First-principles data

With HSE06, we obtain for Co3InAl2 in P4/mmm a bulk modulus of 181 GPa.

Calculations on MgY<sub>2</sub>Ir<sub>2</sub> in Immm (external pressure of 1.5 GPa) with r2SCAN+SOC yield a volume of 21 Å³/atom.

With SCAN+rVV10, we obtain for YTa<sub>2</sub>Si<sub>2</sub>C in P4/mmm a volume of 17 Å³/atom.

With r²SCAN, we obtain for Ca<sub>2</sub>SeS<sub>2</sub> in C2/m (remark: without LO-TO splitting) a top optical phonon of 270 cm-1.